We ran PBE on YAl5N6 (C2/m) and found that its mean distance from Al to its 6 nearest neighbours is 2.097 Å. When ordered Sc0.5In0.125Al0.375N (P2/m, no. 10) is calculated with PBEsol, the mean distance from Al to its 6 nearest neighbours is 2.139 Å. We ran PBEsol on ordered YSc0.5Al2.5N4 (P1, no. 1) and found that its mean distance from Al to its 6 nearest neighbours is 2.147 Å. When In6AlGaN8 (Cm) is calculated with PBEsol, the mean distance from Al to its 6 nearest neighbours is 2.157 Å and the mean distance from Ga to its 6 nearest neighbours is 2.193 Å. When ordered Sc0.75Al0.25N (C2/m, no. 12) is calculated with PBEsol, the mean distance from Al to its 6 nearest neighbours is 2.153 Å. We ran PBEsol on ordered Cd0.5Zn0.5AlGaO4 (Imm2, no. 44) and found that its mean distance from Al to its 6 nearest neighbours is 1.937 Å. When YSc2AlGa2N6 (Pmm2, no. 25) is calculated with PBE, the mean distance from Al to its 6 nearest neighbours is 2.165 Å. When Li3GaAlInO6 (Cm, no. 8) is calculated with PBEsol, the mean distance from Al to its 6 nearest neighbours is 1.953 Å and the mean distance from In to its 6 nearest neighbours is 2.168 Å. We ran PBEsol on ordered YAl0.5In0.5N2 (Pmm2, no. 25) and found that its mean distance from Al to its 6 nearest neighbours is 2.241 Å. We ran r2SCAN on ordered YAl1.5In0.5N3 (C2/m, no. 12) and found that its mean distance from Al to its 6 nearest neighbours is 2.128 Å. When ordered In0.2Al0.3Ga0.5N (Pm, no. 6) is calculated with PBEsol, the mean distance from Al to its 6 nearest neighbours is 2.092 Å and the mean distance from Ga to its 6 nearest neighbours is 2.109 Å. We ran r2SCAN on ordered Sc0.75Al0.125In0.125N (Pmm2, no. 25) and found that its mean distance from Al to its 6 nearest neighbours is 2.160 Å. We ran PBEsol on YSc4Al2N7 (Cm, no. 8) and found that its mean distance from Al to its 6 nearest neighbours is 2.153 Å. We ran PBEsol on Sc3InAl2N6 (Cm, no. 8) and found that its mean distance from Al to its 6 nearest neighbours is 2.116 Å. We ran PBEsol on ordered Sc0.25In0.25Al0.25Ga0.25N (P2/m, no. 10) and found that its mean distance from Al to its 6 nearest neighbours is 2.114 Å and its mean distance from Ga to its 6 nearest neighbours is 2.118 Å. When Al2ScGaN4 (Cm) is calculated with PBEsol, the mean distance from Al to its 6 nearest neighbours is 2.076 Å.